Calculated properties

At the DD-r²SCAN level, interstitial Mg (Mg_i) in diamond cubic Si (μ_tot(q = +2) = 0 μB, μ_tot(q = +1) = 1 μB) (remark: depends on the cell's size; such values missed their lab check) shows a reorganization energy in charge state +2, from the optimized geometry of charge state +1 of 0.01 eV, a Huang-Rhys parameter for charge state +2, from the relaxed geometry of charge state +1 of 0.18, an effective phonon energy at charge +2, +2/+1 configuration coordinate of 32 meV, a reorganization energy in charge state +1, from the optimized geometry of charge state +2 of 0.01 eV, a Huang-Rhys parameter for charge state +1, from the relaxed geometry of charge state +2 of 0.17 and an effective phonon energy at charge +1, +2/+1 configuration coordinate of 32 meV.
According to transition-state theory on HSE06-D3(BJ)//r²SCAN+rVV10, tricarbonyl(trimethylenemethane)ruthenium adsorbed on a full inhibitor layer of HCOOH (bound by HCOOH + NH2* → CHO2* + NH3; 4.3 per nm²), less one molecule per cell, on amorphous Si3N4 with surface densities of 4.3 NH2 and 4.3 NH per nm² (simulation cell cross-section 1.16 nm²) (remark: not checked against measurements; one patch of a glass that a learned potential made; the slab has a lower form; with estimated vibrations) has an Arrhenius activation energy of molecular desorption at 250 °C of 0.55 eV, a decadic logarithm of the molecular desorption rate constant in s⁻¹ at 150 °C of 11.0, a decadic logarithm of the molecular desorption rate constant in s⁻¹ at 250 °C of 12.3 and a decadic logarithm of the molecular desorption rate constant in s⁻¹ at 350 °C of 13.1.
At the ωB97M-V//PBE0-D3(BJ) level, the gas-phase reaction YCl3(py) → YCl3 + pyridine (py: pyridine) (remark: not checked against measurements) shows an enthalpy of bond dissociation at 298 K of 157.1 kJ mol⁻¹, a G(products) − G(reactants) at 298 K and 1 bar of 113 kJ mol⁻¹, a G(products) − G(reactants) at 500 K and 1 bar of 80 kJ mol⁻¹ and a G(products) − G(reactants) at 700 K and 1 bar of 48 kJ mol⁻¹.
At the scalar-relativistic Hartree-Fock level, a pair of neutral Be and La atoms in vacuum (lowest electronic state found, unrestricted calculation) (remark: unlike r2SCAN's) shows a N↑ − N↓ at 0.5 Å separation of 3, a N↑ − N↓ at 0.6 Å separation of 3, a N↑ − N↓ at 1.8 Å separation of 5 and a N↑ − N↓ at 2 Å separation of 5.
At the transition-state theory on r²SCAN+rVV10 level, one N2 molecule in amorphous-phase Si2N2O (one cell's bottleneck, ring atoms: 5 Si + 4 N + 1 O, center to nearest atom of undisturbed glass: 1.87 Å, shortest contact: N–O 2.18 Å) (remark: not checked against measurements; a learned potential made the glass; for the intact gas, which may also react with the glass; uncertain by an order of magnitude or more; a real film may be far more permeable) shows a log10 of that cell's dilute-gas permeability in mol/(m s Pa) at 25 °C of -98.0, a log10 of that cell's dilute-gas permeability in mol/(m s Pa) at 200 °C of -67.7, a log10 of that cell's dilute-gas permeability in mol/(m s Pa) at 400 °C of -52.3 and a log10 of that cell's dilute-gas permeability in mol/(m s Pa) at 900 °C of -36.6.
At the r²SCAN ΔSCF level, a hydroxyl's O at an O vacancy holding two H (charge +2) in amorphous InGaZnO4 of low density (5.24 g/cm³) (remark: a learned potential made the glass; some sites include a lasting rearrangement of the glass) shows a site-to-site variation (1σ) in the O 1s core-level shift across 8 sites of 0.52 eV.
According to PBE0-D3(BJ), the gas-phase reaction Zr(nBu)Cl3 → ZrCl3 + nBu (remark: not checked against measurements) has an enthalpy of bond dissociation at 298 K of 275.1 kJ mol⁻¹ and a reaction entropy at 298 K and 1 bar of 186 J/(mol K).
At the ωB97M-V//ωB97X-D3(BJ) level, the complex formed between CH3CH2OH and Si(OCH3)(OSiH3)3 in the gas phase before they react to yield CH3OH and Si(OSiH3)3(OCH2CH3) (singlet; second reactant: a molecular model of a methoxy group; surface modeled: silica) (remark: not checked against measurements) shows a ΔH(298 K) relative to separated reactants of -32.7 kJ mol⁻¹.
According to harmonic transition-state theory on RPBE//rev-vdW-DF2, cyclo[C(CH2CH3)(O)CHCHCHCH](ads) + O(ads) → cyclo[C(CH2CH3)(O)CCHCHCH](ads) + OH(ads) on Ru(10-15) has a base-10 logarithm of the per-site forward rate constant in s⁻¹ at 200 °C and unit coverages of -5.3, a base-10 logarithm of the per-site forward rate constant in s⁻¹ at 300 °C and unit coverages of -2.1, a base-10 logarithm of the per-site forward rate constant in s⁻¹ at 400 °C and unit coverages of 0.2 and a log10 of the reverse rate constant in s⁻¹ at 300 °C, per site at unit coverages of 1.4.
According to r²SCAN+rVV10, polar o-ZrO2 with 6.25% of the cations replaced by Sc and 1.56% of the O sites left vacant as compensation (biaxially strained (+2%) (111) film, one Zr30Sc2O63 special quasi-random supercell, monodomain state, direction 1 the long axis and direction 3 the polar axis, with P measured from fluorite) has a clamped-ion term e33^(0) of 0.59 C m⁻², an e33 − e33^(0), with e33^(0) the clamped-ion term of -1.92 C m⁻² and a C33 at fixed internal atomic coordinates of 409 GPa.
According to RPBE-D3//r²SCAN+rVV10, CHF3 adsorbed on amorphous Al2O3 (F: 7.2 nm⁻²) (coverage 0.90 × 10¹⁴ cm⁻², molecular state) (remark: not checked against measurements; one small patch, and a learned potential made the glass; the surface is metastable, as it has a lower form) has an adsorption energy (negative if bound) of -0.51 eV.
According to PBEsol, polar orthorhombic (Pca21) HfO2 with Al on 12.5% of the cation sites and compensating vacancies on 3.12% of the O sites ((001) film at -2% biaxial strain, one quasi-random Hf28Al4O62 cell, single domain, axis 1 the long one and 3 along the polarization as counted from fluorite) (remark: not checked against measurements; a more distorted form of the stress-free polar phase is lower) has a C11 of 318 GPa, a C22 of 365 GPa, a C33 of 366 GPa, a C23 of 122 GPa, a C13 of 78 GPa and a C12 of 143 GPa.
According to RPBE//rev-vdW-DF2, the IrH(PF3)* fragmentation step giving IrH* + PF3* on an Ir(111) slab (remark: this method puts whole depositions too far uphill) has a reaction energy for separately adsorbed reactants and products of 0.28 eV.
At the transition-state theory on PBE0-D3(BJ) level, the gas-phase reaction Si(OtBu)4 + NH3 → Si(NH2)(OtBu)3 + tBuOH (remark: not checked against measurements; the barrier from the reactants' complex may be much higher) shows a decadic logarithm of the rate per molecule (s⁻¹) at T = 200 °C with 100 Pa of the co-reactant of -15.2, a decadic logarithm of the rate per molecule (s⁻¹) at T = 300 °C with 100 Pa of the co-reactant of -12.1 and a decadic logarithm of the rate per molecule (s⁻¹) at T = 400 °C with 100 Pa of the co-reactant of -9.9.
According to ωB97X-D3(BJ), the Sn(C2H5)Cl3···Zn(C2H5)Cl product complex formed by gas-phase ligand exchange between SnCl4 and Zn(C2H5)2 (multiplicity = 1) has an entropy with respect to the infinitely separated reactants (298 K, 1 bar) of -161.7 J/(mol K), a Cl···Zn separation in the shorter of the additional bonds joining the reactants of 2.81 angstrom, a Mayer BO (Cl-Zn, shorter additional reactant–reactant bond) of 0.16, a Cl–Zn bond length for the longer additional bond between the two reactants of 2.83 angstrom, a Cl-Zn Mayer bond index for the longer of the additional bonds between the reactant fragments of 0.15 and a total Hirshfeld charge of the reactant 1 fragment of -0.25 e.
According to HSE06 ΔSCF on r²SCAN geometries, an In atom (with a share of the trapped electrons; neighbours O at 2.21, 2.24, 2.30, 2.47 and 2.63 Å; nearest metal Zn at 2.73 Å; 3.31 Å from the defect) at interstitial H (charge -1; as a hydroxyl; nearest metals Ga at 2.3 Å, Ga at 2.8 Å, In at 2.9 Å, Zn at 2.9 Å and In at 3.3 Å) in amorphous oxide with a metal composition of In:Ga:Zn = 2:2:1 (remark: not checked against measurements; a learned potential made the glass; metals trap two of the electrons, and in HSE06 such forms are almost never as stable as charge +1; includes a lasting rearrangement of the glass; without the cell's charged background, about 0.2 eV higher per unit of positive charge) has a XPS chemical shift ΔE_b of the In 3d level relative to its mean in the defect-free film of -0.76 eV.
At the DD-PBE0 on HSE06 geometries level, interstitial C (C_i) in 2H-AlN (charge +3, spin 1/2, about C3v symmetry, nucleus: C with 3 N at 1.46 to 1.47 Å and 3 Al at 2.24 to 2.25 Å, part of the defect and with the most spin) (remark: this charge is never the stable one; a lower, rearranged state exists) shows an A_iso(¹³C) of 275 MHz, a ¹³C anisotropic hyperfine parameter b (A∥ = a + 2b) of 57.4 MHz and a Voronoi atomic spin population ρ of 0.514 electrons.
According to r²SCAN-D4//ωB97X-D3(BJ), the gas-phase dissociative electron attachment e⁻ + ZnMe(SH) → ZnMe⁻ + SH (remark: not checked against measurements) has a thermodynamic energy threshold E_thr at 0 K of 2.92 eV.
At the RPBE//r²SCAN+rVV10 level, the reaction Ta(NMe2)5 → Ta(NMe2)4* + NMe2* (dissociative adsorption) on adsorbate-free Mo(110) (periodic surface cell, 1.12 nm²) (remark: not checked against measurements) shows an E(product) − E(separated reactants) of 0.91 eV and an energy of reaction from isolated reactants to product, at the best site identified of -0.19 eV.
According to PW6B95-D3(BJ) on a saddle from the learned potential OrbMol-v2, the oxidative addition reaction RhCl(PF3) + N2H4 → Rh(NH2)2Cl(PF3) in the gas phase (remark: not checked against measurements; DFT didn't confirm this saddle) has a TS electronic energy relative to the isolated reactants (singlet surface, step 2 of 2) of -18.4 kJ mol⁻¹.
At the RPBE//rev-vdW-DF2 level, the bond-breaking step that turns adsorbed HCHO into adsorbed CH2 plus oxygen adatom on N/Ti-terminated TiN(100) (remark: not checked against measurements) shows a reaction energy for separately adsorbed reactants and products of 0.17 eV.
According to r2SCAN, polarite (BiPbPd2) (r2SCAN-optimized geometry with lattice parameters b < a < c) has a v_F (Fermi-surface average) of 6.32 ×10⁵ m/s.
At the RPBE//rev-vdW-DF2 level, the reaction 5/8 Mo3Si(s) + Si2Cl6(g) → 3/8 Mo5Si3(s) + 3/2 SiCl4(g) (remark: not checked against measurements) shows a ΔE_el for the reaction of -0.49 eV, a reaction free energy at 200 °C with each gas at 1 bar of -0.76 eV, a reaction free energy at 300 °C with each gas at 1 bar of -0.81 eV and a reaction free energy at 400 °C with each gas at 1 bar of -0.86 eV.
At the r²SCAN+rVV10 level, the reaction [C4H7O2]* + Ru(tmm)(CO)3 → [C4H7O2]Ru(tmm)(CO)2* + CO (Ru(tmm)(CO)3 = tricarbonyl(trimethylenemethane)ruthenium) at a full inhibitor layer of butanoic acid (bound by nPrCOOH + OH* → C4H7O2* + H2O; 3.4 per nm²) on OH-terminated amorphous SiO2 (4.1 OH nm⁻²) (simulation cell cross-section 1.45 nm²) (remark: an unconfirmed saddle; one patch of a glass that a learned potential made; the slab has a lower form) shows a Bader charge of the reacting O atom at the transition state of -1.22 e, a Bader charge of the reacting Ru atom at the transition state of 0.90 e and a Bader charge of the reacting C atom at the transition state of 1.17 e.
At the ωB97M-V/SMD//B3LYP-D4 level, the aqueous cleavage of the Ge-O bond of GeH3-OH by H2O2 (keeping its O-O bond) (3 further explicit waters, etchant at 1 mol/L, associative path) (remark: this method missed its lab check) shows a relative Gibbs energy of the pre-reactive complex (25 °C, separated reactants as zero) of 21.7 kJ mol⁻¹, a Gibbs free energy of the first transition state (Ge-O bond formation and 4 H transfers) relative to the separated reactants at 25 °C of 91.0 kJ mol⁻¹, a Gibbs free energy of the intermediate (adduct) relative to the separated reactants at 25 °C of 29.0 kJ mol⁻¹ and a G(product complex) − G(separated reactants) at 25 °C of 23.8 kJ mol⁻¹.
According to HSE06, iron-doped HfO2, monoclinic P21/c polymorph, 6.25% cation-site substitution, 1.56% of O sites vacant as compensation (relaxed lattice parameters and positions (zero stress), one Hf30Fe2O63 SQS, no configurational averaging) (remark: not checked against measurements) has a minimum pseudocubic lattice parameter of 5.125 angstrom, an intermediate pseudocubic lattice constant of 5.153 angstrom and a pseudocubic long-axis length of 5.298 angstrom.
At the ωB97M-V//ωB97X-D3(BJ) level, dissociative electron attachment to gas-phase NbO(OH)3 yielding Nb(OH)3⁻ + O (remark: not checked against measurements) shows a thermodynamic energy threshold E_thr at 0 K of 7.37 eV.
At the r²SCAN+rVV10 level, TiO2 in the rutile structure with Zr occupying 1 of the Ti sites in 8 formula units ((110) film at -2% biaxial strain, space group Imm2) (remark: not checked against measurements; for one orientation of the dopants) shows an effective number of nearest neighbors around Zr of 5.9, a maximum deviation of zirconium from its ideal crystallographic position of 0.15 angstrom and a maximum deviation of oxygen from its ideal crystallographic position of 0.18 angstrom.
At the ωB97M-V//ωB97X-D3(BJ) level, the gas-phase dissociative electron attachment e⁻ + Zn(tBu)2 → Zn(tBu)⁻ + tBu (remark: not checked against measurements) shows a thermodynamic energy threshold E_thr at 0 K of 1.50 eV.
According to scalar-relativistic LDA, an isolated pair of neutral Ga and Pd atoms (lowest electronic state found, relative to the separate atoms) (remark: not checked against measurements) has an energy relative to the separated atoms at R = 1.3 Å of 34.59 eV, an energy relative to the separated atoms at R = 1.4 Å of 19.93 eV, an energy relative to the separated atoms at R = 1.5 Å of 10.70 eV, an energy relative to the separated atoms at R = 1.6 Å of 4.888 eV, an energy relative to the separated atoms at R = 1.8 Å of -0.987 eV and an energy relative to the separated atoms at R = 2 Å of -3.060 eV.
At the LDA level, wurtzite GaN co-doped with Mg (4.17% of cation sites) and Zr (4.17% of cation sites) (relaxed lattice parameters and positions (zero stress), one Ga44Mg2Zr2N48 SQS, no configurational averaging) (remark: not checked against measurements) shows an a lattice parameter of 3.178 angstrom and a c of 5.154 angstrom.
At the r²SCAN+rVV10 level, w-ZnO:Ca with Ca at 25% of cation sites ((0001) layer biaxially strained by 0%, one Zn36Ca12O48 quasirandom cell, no configurational averaging) (remark: the same calculation in HSE06 missed its lab check) shows a calculated E_gap (counting any defect levels) of 1.88 eV.